Mg2AgIn [#123]; r2SCAN; electrons per atom (filled shells, Ag 4d) 9.9; band centre from the Fermi level (filled shells, Ag 4d) -5.37 eV; electrons per atom (filled shells, In 5s) 1.6; band centre from the Fermi level (filled shells, In 5s) -5.75 eV; electrons per atom (filled shells, In 5p) 3.3; band centre from the Fermi level (filled shells, In 5p) -2.82 eV
CrPt6Ga [#123]; r2SCAN; electrons per atom (filled shells, Ga 4p) 2.2; band centre from the Fermi level (filled shells, Ga 4p) -5.03 eV